K$_{2}$ZrMoO$_{6}$ [P4/mmm], under 6 GPa / PBE+U / density of states within about 0.2 eV of the Fermi energy: 0.112 states/eV per atom
BaCdVO$_{4}$ [I4mm] / PBEsol / net spin moment: 0.1 Bohr magnetons per atom